Task: estimate the DFT-r2SCAN result for TiMo2RuCN in Imm2 (1 + 1 superlattice).
Answer: C–neighbour distance averaged over the 6 closest atoms 2.114 Å